We ran r²SCAN on cubic ZnAl3 [Pm-3m] and found that its volume is 15.7 Å³ per atom.
When triclinic Li24Nb7WO28 [P1] is calculated with HSE, the calculated band gap is 1.30 eV.